Relaxed structures from a DFT study of O on Sb's site at the Sb core of the 90° Shockley partial in GaSb (F-43m)

They can include metastable forms and reference structures, such as a clean host or a free molecule. Learned potentials proposed many of the starting structures, and made any amorphous part.

The defect in the dipole's cell (Ga288OSb287, charge -3), relaxed in r2SCAN:
576
Lattice="21.2393 -21.3152 0.0118 23.7565 21.3152 -0.032 0 0 17.3492" pbc="T T T"
Sb 22.117 -18.212 0.023
Ga 24.589 -17.308 0.019
Sb 16.946 -14.678 0.011
Sb 24.487 -14.649 0.012
Ga 19.454 -13.773 0.014
Ga 26.952 -13.706 0.005
Sb 11.875 -11.144 0.015
Sb 19.432 -11.106 0.012
Sb 26.924 -11.064 0.001
Ga 21.942 -10.213 0.008
Sb 21.981 -7.553 0.011
Ga 16.977 -6.657 0.004
Ga 24.49 -6.654 0.006
Ga 9.309 -6.631 0.019
Ga 31.926 -6.649 0.002
Sb 39.203 -4.083 0.027
Sb 9.219 -3.962 0.023
Sb 17.102 -3.992 0
Sb 24.608 -3.997 0.01
Sb 32.011 -4.011 -0.005
Ga 4.158 -3.108 0.023
Ga 19.654 -3.11 0.009
Ga 27.118 -3.091 0.006
Ga 34.506 -3.147 0.032
Sb 20.006 -0.46 0.01
Sb 41.324 -0.479 -0.01
Sb 27.469 -0.449 -0.009
Ga 38.778 0.316 0.022
Ga 1.239 0.443 0.045
Ga 22.524 0.452 0.001
Sb 38.285 2.978 -0.013
Sb 22.851 3.101 0.006
Sb 30.422 3.06 -0.006
Sb 15.514 3.245 0.003
Ga 25.38 4.001 0.01
Ga 40.77 3.969 -0.018
Ga 17.994 4.066 0.005
Sb 33.092 6.51 -0.018
Sb 18.064 6.7 0.002
Sb 25.501 6.66 0.003
Ga 28.028 7.537 0.007
Ga 35.609 7.458 -0.013
Ga 20.553 7.57 -0.001
Sb 20.576 10.215 -0.001
Sb 28.066 10.203 0
Ga 15.596 11.124 -0.01
Ga 23.065 11.108 -0.005
Ga 30.588 11.079 0.008
Sb 15.554 13.768 -0.004
Sb 23.029 13.762 -0.008
Sb 30.562 13.753 -0.004
Ga 18.045 14.606 -0.001
Ga 25.521 14.653 -0.009
Sb 25.421 17.31 -0.013
Ga 20.399 18.186 -0.007
Sb 3.785 -0.45 0.107
Ga 8.608 0.435 0.083
Ga 14.948 0.684 0.351
Ga 12.659 0.673 1.348
Sb 13.23 -3.868 2.007
Sb 11.875 3.167 2.026
Sb 30.632 -11.072 2.142
Ga 13.174 -6.562 2.096
Ga 15.858 -3.047 2.149
Sb 31.198 -0.481 2.138
Sb 37.447 -0.53 2.137
Ga 7.029 4.065 2.126
Ga 14.284 4.166 2.134
Ga 9.416 7.615 2.096
Sb 18.356 -18.214 2.175
Ga 20.844 -17.309 2.183
Sb 20.739 -14.652 2.179
Sb 28.191 -14.61 2.155
Ga 15.643 -13.815 2.182
Ga 23.232 -13.759 2.176
Sb 15.649 -11.122 2.173
Sb 23.198 -11.102 2.173
Ga 10.626 -10.194 2.187
Ga 18.169 -10.216 2.184
Ga 25.687 -10.195 2.173
Ga 33.129 -10.238 2.152
Sb 33.121 -7.614 2.152
Sb 10.638 -7.487 2.18
Sb 18.211 -7.541 2.191
Sb 25.721 -7.545 2.172
Ga 20.739 -6.66 2.183
Ga 28.217 -6.654 2.16
Ga 35.581 -6.698 2.211
Sb 5.468 -3.977 2.201
Sb 20.865 -3.996 2.193
Sb 28.329 -4.006 2.159
Ga 23.395 -3.096 2.181
Ga 30.823 -3.106 2.163
Ga 38.017 -3.098 2.188
Ga 7.971 -3.023 2.236
Sb 23.703 -0.444 2.187
Ga 33.89 0.199 2.227
Ga 18.905 0.449 2.214
Ga 42.514 0.447 2.151
Ga 26.246 0.456 2.157
Sb 34.327 2.903 2.184
Sb 4.596 3.104 2.176
Sb 19.144 3.108 2.178
Sb 26.628 3.101 2.173
Ga 36.918 3.813 2.154
Ga 21.645 3.999 2.179
Ga 29.205 3.96 2.184
Sb 36.888 6.532 2.154
Sb 29.294 6.632 2.171
Sb 21.764 6.656 2.17
Sb 14.347 6.778 2.164
Ga 31.859 7.446 2.174
Ga 16.838 7.597 2.161
Ga 24.267 7.556 2.172
Sb 16.841 10.233 2.156
Sb 24.308 10.216 2.168
Sb 31.876 10.157 2.165
Ga 19.33 11.095 2.167
Ga 26.816 11.109 2.168
Sb 19.291 13.734 2.166
Sb 26.794 13.773 2.164
Ga 21.764 14.642 2.158
Ga 29.305 14.669 2.17
Sb 21.664 17.29 2.154
Ga 24.129 18.193 2.153
Sb 23.786 20.851 2.165
Sb 35.575 -4.074 2.259
Sb 16.412 -0.428 2.251
Ga 5.094 0.459 2.257
Sb 7.686 -0.356 2.421
Sb 12.666 -0.378 3.877
Ga 12.082 -2.978 4.23
Ga 38.8 0.408 4.187
Ga 10.67 4.124 4.225
Sb 16.971 -14.661 4.345
Sb 24.477 -14.654 4.346
Ga 19.475 -13.766 4.349
Ga 26.954 -13.758 4.339
Sb 19.447 -11.103 4.346
Sb 26.908 -11.111 4.337
Ga 14.391 -10.175 4.331
Ga 21.954 -10.214 4.344
Ga 29.39 -10.229 4.319
Sb 21.994 -7.554 4.344
Sb 29.39 -7.6 4.329
Sb 14.411 -7.477 4.307
Ga 31.887 -6.799 4.324
Ga 24.498 -6.65 4.34
Sb 31.896 -4.191 4.318
Sb 39.227 -4.053 4.337
Sb 24.626 -3.997 4.339
Ga 27.138 -3.101 4.328
Sb 27.431 -0.455 4.329
Sb 41.342 -0.463 4.324
Ga 29.957 0.39 4.281
Ga 1.254 0.454 4.34
Sb 15.428 3.113 4.28
Sb 22.866 3.103 4.347
Sb 38.33 3.055 4.32
Sb 8.204 3.237 4.33
Ga 17.914 4.003 4.334
Ga 25.398 4 4.342
Ga 40.825 3.991 4.314
Sb 18.024 6.661 4.331
Sb 25.519 6.665 4.337
Sb 10.655 6.754 4.25
Ga 20.521 7.536 4.334
Ga 35.632 7.475 4.324
Ga 13.126 7.63 4.332
Ga 28.049 7.552 4.335
Sb 20.558 10.186 4.33
Sb 28.093 10.225 4.332
Sb 13.118 10.252 4.331
Ga 15.616 11.083 4.337
Ga 23.046 11.094 4.332
Ga 30.629 11.104 4.333
Sb 15.594 13.709 4.341
Sb 23.014 13.749 4.327
Sb 30.631 13.805 4.328
Ga 18.056 14.624 4.335
Ga 25.505 14.641 4.327
Sb 25.398 17.297 4.323
Ga 20.428 18.198 4.326
Sb 22.114 -18.207 4.354
Ga 24.59 -17.306 4.355
Sb 11.883 -11.133 4.353
Ga 16.956 -6.613 4.358
Ga 9.394 -6.516 4.359
Sb 17.046 -3.938 4.371
Sb 9.419 -3.8 4.363
Ga 34.317 -3.234 4.444
Ga 4.125 -3.117 4.354
Ga 19.621 -3.087 4.358
Sb 3.768 -0.456 4.358
Sb 19.981 -0.438 4.442
Ga 15.15 0.436 4.397
Ga 22.532 0.451 4.393
Sb 30.458 3.028 4.352
Ga 33.102 3.804 4.372
Sb 33.109 6.524 4.371
Ga 8.794 0.669 4.697
Sb 33.857 -0.647 4.857
Ga 11.075 0.662 5.701
Sb 31.259 -0.629 6.34
Sb 37.76 -0.489 6.436
Sb 11.817 3.156 6.375
Ga 9.425 7.594 6.441
Sb 18.359 -18.209 6.528
Ga 20.85 -17.312 6.53
Sb 20.74 -14.653 6.524
Sb 28.186 -14.603 6.524
Ga 15.696 -13.764 6.513
Ga 23.233 -13.765 6.521
Sb 15.673 -11.088 6.498
Sb 23.193 -11.107 6.517
Sb 30.634 -11.085 6.485
Ga 10.627 -10.195 6.523
Ga 18.192 -10.205 6.513
Ga 25.682 -10.207 6.506
Ga 33.119 -10.216 6.515
Sb 25.708 -7.558 6.511
Sb 33.116 -7.594 6.518
Sb 10.637 -7.492 6.526
Sb 18.232 -7.539 6.509
Ga 35.61 -6.769 6.534
Ga 20.757 -6.658 6.512
Ga 28.202 -6.684 6.502
Ga 13.169 -6.565 6.497
Sb 5.439 -4.007 6.511
Sb 20.886 -3.999 6.509
Sb 28.285 -4.044 6.509
Sb 13.217 -3.869 6.487
Ga 30.776 -3.212 6.476
Ga 37.99 -3.151 6.492
Ga 7.931 -3.051 6.511
Ga 23.418 -3.098 6.51
Sb 23.779 -0.453 6.536
Ga 26.309 0.459 6.525
Ga 42.566 0.459 6.476
Sb 4.589 3.116 6.516
Sb 19.114 3.1 6.507
Sb 26.637 3.108 6.513
Ga 14.3 4.027 6.465
Ga 21.628 3.988 6.504
Ga 29.204 3.975 6.493
Ga 37.049 3.951 6.514
Ga 7.035 4.075 6.525
Sb 21.753 6.648 6.501
Sb 29.293 6.644 6.508
Sb 36.948 6.626 6.501
Sb 14.325 6.679 6.484
Ga 24.259 7.547 6.498
Ga 31.851 7.466 6.529
Ga 16.81 7.559 6.502
Sb 16.832 10.203 6.513
Sb 24.302 10.207 6.497
Sb 31.874 10.17 6.512
Ga 19.325 11.072 6.497
Ga 26.809 11.096 6.496
Sb 19.3 13.713 6.488
Sb 26.781 13.757 6.492
Ga 21.77 14.642 6.498
Ga 29.289 14.646 6.485
Sb 21.679 17.295 6.494
Ga 24.146 18.203 6.499
Sb 23.857 20.868 6.505
Sb 35.585 -4.151 6.552
Ga 15.809 -3.006 6.562
Sb 7.342 -0.432 6.619
Ga 4.86 0.452 6.569
Ga 18.664 0.456 6.593
Sb 34.534 3.006 6.59
Sb 16.062 -0.343 6.747
Ga 35.283 0.426 6.803
Sb 11.075 -0.408 8.208
Sb 14.444 -7.531 8.644
Sb 39.228 -4.098 8.638
Ga 11.714 -3.005 8.556
Ga 30.195 0.422 8.614
Ga 38.918 0.422 8.596
Ga 10.682 4.105 8.563
Sb 10.646 6.735 8.611
Sb 22.119 -18.208 8.703
Ga 24.592 -17.306 8.697
Sb 16.968 -14.653 8.692
Sb 24.488 -14.647 8.691
Ga 19.475 -13.759 8.695
Ga 26.953 -13.706 8.682
Sb 11.881 -11.131 8.697
Sb 19.443 -11.094 8.69
Sb 26.925 -11.064 8.678
Ga 14.401 -10.215 8.673
Ga 21.952 -10.206 8.687
Ga 29.416 -10.184 8.654
Sb 21.989 -7.545 8.689
Sb 29.44 -7.542 8.67
Ga 16.981 -6.653 8.681
Ga 31.932 -6.662 8.684
Ga 9.309 -6.629 8.693
Ga 24.499 -6.649 8.684
Sb 9.218 -3.961 8.698
Sb 17.105 -3.988 8.675
Sb 24.621 -3.99 8.687
Sb 31.988 -4.019 8.687
Ga 4.163 -3.107 8.7
Ga 19.658 -3.107 8.682
Ga 27.136 -3.089 8.675
Sb 20.011 -0.457 8.681
Sb 27.581 -0.455 8.658
Sb 41.411 -0.467 8.658
Ga 1.259 0.45 8.748
Ga 22.531 0.452 8.67
Sb 38.339 3.046 8.695
Sb 8.267 3.117 8.664
Sb 22.85 3.102 8.673
Sb 30.48 3.069 8.656
Sb 15.511 3.245 8.676
Ga 25.379 4.003 8.667
Ga 40.833 3.998 8.68
Ga 17.989 4.068 8.675
Sb 33.115 6.508 8.704
Sb 18.061 6.702 8.67
Sb 25.499 6.663 8.67
Ga 28.025 7.541 8.668
Ga 35.628 7.477 8.674
Ga 13.129 7.591 8.651
Ga 20.55 7.569 8.67
Sb 13.121 10.221 8.659
Sb 20.576 10.213 8.668
Sb 28.065 10.206 8.667
Ga 15.607 11.09 8.689
Ga 23.065 11.108 8.667
Ga 30.587 11.086 8.667
Sb 15.58 13.727 8.717
Sb 23.032 13.761 8.666
Sb 30.561 13.758 8.662
Ga 18.064 14.585 8.652
Ga 25.524 14.654 8.666
Sb 25.427 17.31 8.666
Ga 20.421 18.184 8.659
Ga 34.514 -3.263 8.777
Sb 3.798 -0.448 8.797
Ga 8.604 0.435 8.76
Ga 33.121 3.77 8.765
Ga 14.943 0.684 9.023
Sb 35.037 -0.698 9.27
Ga 12.656 0.671 10.022
Sb 37.631 -0.662 10.63
Sb 13.23 -3.866 10.682
Sb 11.873 3.164 10.702
Sb 28.193 -14.605 10.833
Sb 30.633 -11.065 10.823
Ga 33.127 -10.231 10.84
Sb 33.116 -7.599 10.85
Ga 28.219 -6.656 10.84
Ga 13.174 -6.559 10.774
Sb 28.307 -4.009 10.845
Ga 38.036 -3.268 10.826
Ga 15.857 -3.047 10.822
Sb 23.722 -0.444 10.847
Ga 26.277 0.457 10.802
Sb 19.143 3.109 10.847
Sb 26.621 3.106 10.828
Ga 21.643 4.002 10.847
Ga 29.19 3.967 10.829
Ga 7.031 4.068 10.804
Ga 14.283 4.161 10.81
Sb 36.874 6.513 10.839
Sb 29.287 6.642 10.828
Sb 21.761 6.659 10.842
Sb 14.349 6.772 10.841
Ga 31.835 7.5 10.837
Ga 9.418 7.62 10.777
Ga 16.846 7.576 10.841
Ga 24.264 7.557 10.841
Sb 16.856 10.206 10.844
Sb 24.307 10.217 10.84
Sb 31.866 10.194 10.832
Ga 19.337 11.091 10.839
Ga 26.815 11.109 10.838
Sb 19.301 13.731 10.834
Sb 26.794 13.773 10.838
Ga 21.772 14.638 10.834
Ga 29.304 14.672 10.841
Sb 21.669 17.288 10.828
Ga 24.134 18.194 10.831
Sb 18.376 -18.212 10.873
Ga 20.863 -17.306 10.873
Sb 20.743 -14.65 10.863
Ga 15.639 -13.832 10.863
Ga 23.236 -13.757 10.857
Sb 15.643 -11.134 10.853
Sb 23.201 -11.1 10.853
Ga 10.626 -10.185 10.866
Ga 18.165 -10.223 10.861
Ga 25.691 -10.193 10.852
Sb 10.638 -7.481 10.857
Sb 18.208 -7.545 10.867
Sb 25.723 -7.544 10.852
Ga 35.591 -6.754 10.937
Ga 20.737 -6.661 10.858
Sb 5.468 -3.975 10.877
Sb 20.865 -3.996 10.866
Ga 23.396 -3.094 10.853
Ga 30.8 -3.14 10.865
Ga 7.972 -3.023 10.913
Sb 31.158 -0.509 10.908
Sb 16.409 -0.429 10.921
Ga 42.498 0.449 10.868
Ga 5.101 0.461 10.945
Ga 18.901 0.451 10.881
Sb 4.599 3.106 10.855
Ga 36.902 3.782 10.873
Sb 23.778 20.851 10.859
Sb 35.572 -4.113 11.01
Sb 34.296 2.813 11.029
Sb 7.69 -0.356 11.102
Ga 33.717 0.093 11.432
Sb 12.669 -0.378 12.551
Ga 12.083 -2.976 12.905
Ga 10.671 4.122 12.902
Sb 10.656 6.751 12.927
Sb 22.13 -18.204 13.038
Ga 24.604 -17.295 13.035
Sb 16.946 -14.693 13.029
Sb 24.49 -14.641 13.024
Ga 19.457 -13.784 13.029
Ga 26.969 -13.733 13.016
Sb 11.879 -11.137 13.03
Sb 19.436 -11.118 13.023
Sb 26.935 -11.079 13.015
Ga 14.385 -10.183 13.01
Ga 21.946 -10.221 13.021
Ga 29.419 -10.172 12.998
Sb 21.988 -7.559 13.02
Sb 14.409 -7.482 12.982
Sb 29.443 -7.526 13.01
Ga 24.493 -6.65 13.017
Ga 31.946 -6.666 13.018
Ga 16.952 -6.618 13.034
Ga 9.393 -6.512 13.035
Sb 39.238 -4.083 13.027
Sb 24.617 -3.995 13.016
Sb 31.987 -4.014 13.028
Sb 17.042 -3.942 13.044
Sb 9.421 -3.797 13.039
Ga 4.123 -3.12 13.032
Ga 19.616 -3.088 13.03
Ga 27.127 -3.092 13.017
Sb 3.762 -0.458 13.039
Sb 41.196 -0.487 12.97
Sb 27.405 -0.442 13.003
Ga 38.558 0.35 13.025
Ga 1.247 0.453 13.029
Ga 22.525 0.452 13.048
Ga 29.911 0.458 13.016
Sb 38.298 3.013 13.015
Sb 15.433 3.11 12.954
Sb 22.862 3.103 13.013
Sb 30.405 3.088 13.019
Sb 8.207 3.235 13.006
Ga 17.92 3.995 13.011
Ga 25.392 4.001 13.007
Ga 40.812 3.956 13.005
Sb 33.07 6.606 13.025
Sb 18.032 6.651 13.012
Sb 25.514 6.667 13.005
Ga 20.525 7.539 13.011
Ga 35.619 7.468 13.011
Ga 13.127 7.622 13.008
Ga 28.042 7.552 13.003
Sb 13.12 10.243 13.009
Sb 20.56 10.191 13.009
Sb 28.09 10.227 13.002
Ga 15.623 11.049 13.02
Ga 23.05 11.093 13.009
Ga 30.618 11.126 13.004
Sb 15.612 13.67 13.042
Sb 23.015 13.748 13.007
Sb 30.627 13.819 13.002
Ga 18.067 14.6 13.009
Ga 25.506 14.639 13.004
Sb 25.396 17.294 13.003
Ga 20.425 18.192 12.996
Ga 34.368 -2.836 13.077
O 34.192 -0.872 13.059
Sb 19.976 -0.439 13.106
Ga 15.153 0.434 13.071
Ga 33.013 3.931 13.076
Ga 8.8 0.669 13.374
Ga 11.081 0.662 14.377
Ga 33.832 -0.02 14.839
Sb 11.821 3.155 15.049
Sb 31.16 -0.496 15.11
Ga 42.461 0.425 15.144
Sb 34.288 2.782 15.107
Ga 14.305 4.022 15.14
Ga 9.427 7.6 15.114
Sb 18.351 -18.229 15.206
Ga 20.843 -17.321 15.203
Sb 20.734 -14.661 15.199
Sb 28.19 -14.599 15.199
Ga 15.627 -13.837 15.19
Ga 23.229 -13.764 15.194
Sb 15.641 -11.14 15.171
Sb 23.195 -11.105 15.19
Sb 30.636 -11.077 15.158
Ga 10.624 -10.193 15.198
Ga 18.163 -10.236 15.188
Ga 25.686 -10.196 15.179
Ga 33.119 -10.21 15.182
Sb 18.215 -7.563 15.182
Sb 33.113 -7.583 15.189
Sb 10.636 -7.49 15.199
Sb 25.717 -7.545 15.184
Ga 20.74 -6.671 15.186
Ga 35.575 -6.695 15.15
Ga 13.168 -6.565 15.171
Ga 28.212 -6.65 15.178
Sb 35.575 -4.056 15.152
Sb 5.44 -4.01 15.189
Sb 20.871 -4.01 15.182
Sb 28.303 -4.006 15.188
Sb 13.218 -3.869 15.161
Ga 38.035 -3.169 15.196
Ga 7.931 -3.052 15.186
Ga 23.401 -3.105 15.185
Ga 30.79 -3.115 15.185
Ga 15.809 -3.007 15.237
Sb 37.482 -0.603 15.25
Sb 23.741 -0.456 15.199
Ga 4.865 0.452 15.241
Ga 26.253 0.467 15.191
Sb 4.597 3.117 15.193
Sb 19.119 3.096 15.185
Sb 26.608 3.113 15.186
Ga 36.871 3.765 15.175
Ga 21.634 3.987 15.18
Ga 29.165 3.99 15.189
Ga 7.04 4.078 15.2
Sb 36.87 6.5 15.172
Sb 21.756 6.648 15.178
Sb 14.329 6.673 15.157
Sb 29.278 6.657 15.182
Ga 16.816 7.548 15.182
Ga 24.263 7.543 15.176
Ga 31.825 7.514 15.201
Sb 16.84 10.19 15.196
Sb 24.304 10.203 15.175
Sb 31.86 10.201 15.182
Ga 19.326 11.079 15.178
Ga 26.811 11.091 15.173
Sb 19.294 13.723 15.183
Sb 26.781 13.753 15.17
Ga 21.764 14.643 15.175
Ga 29.288 14.644 15.166
Sb 21.663 17.296 15.176
Ga 24.131 18.203 15.172
Sb 23.791 20.863 15.162
Sb 7.346 -0.434 15.292
Ga 18.668 0.454 15.267
Sb 16.065 -0.344 15.421
Sb 11.08 -0.408 16.882
Ga 11.715 -3.006 17.231
Sb 35.002 -0.57 17.19
Ga 10.685 4.106 17.236
Ga 14.393 -10.224 17.342
Ga 29.415 -10.179 17.326
Sb 14.441 -7.538 17.316
Sb 29.439 -7.538 17.34
Ga 30.024 0.421 17.318
Sb 8.27 3.116 17.338
Ga 33.062 3.775 17.325
Sb 10.648 6.735 17.282
Ga 13.131 7.59 17.318
Sb 13.123 10.22 17.322
